Simulation summary

Compound	Symmetry	System	Theory	Result
Ga7P6As	R3m	sheared by +4.5% between the [0001] and [1-100] axes	PET-MAD-S 1.6 (machine-learned potential)	E(ε) − E(0) 5.613 meV atom⁻¹; shear component of the stress tensor 1.975 GPa
AgBiGe2P4	I-4	+2% biaxial strain in the (001) plane, other dimensions held	SevenNet-0 (machine-learned potential)	E(ε) − E(0) 7.856 meV atom⁻¹; average in-plane stress (tensile positive) 2.510 GPa